First-principles data

| Compound | System | Functional | Remark | Core-level O 1s binding energy (from the vacuum level of the adsorbate-free surface, calibrated to one measured line) [eV] | Core-level O 1s binding-energy shift (relative to the substrate's own line) [eV] |
|---|---|---|---|---|---|
| hydroxylated α-Al2O3(0001), with 15.3 bridging OH per nm² | surface O atom (bonded to 2 Al, and to Ta of the adsorbate; 0.1 Å above the adsorbate-free surface's top heavy atom; one of 2 alike) beside the adsorbed product of the step O-H* + O-TaCl4* → (O)2TaCl3* + HCl (earlier: TaCl5 binds at O-H and loses Cl as HCl), coverage 0.73 per nm² | PBEsol ΔSCF on r²SCAN+rVV10 geometries | its lab check passed, but had no case like this; the product may have lower forms | 534.61 | 0.26 |
| (0001) face of wurtzite-structure ZnO after hydroxylation, carrying 5.6 OH bridges per nm² | surface O atom (bonded to H and Zn, and to Zn of the adsorbate; 0.6 Å above the adsorbate-free surface's top heavy atom) beside the adsorbed product of the step O-H* + ZnMe2 → O-ZnMe* + CH4, adsorbed at a surface density of 0.92 × 10¹⁴ per cm² | HSE06 ΔSCF on r²SCAN+rVV10 geometries | its lab check passed, but had no case like this; the slab has an unscreened polarization field; the slab's own field lowers the top's lines by roughly 0.2 eV against the substrate's; the product may have lower forms | 534.53 | 1.42 |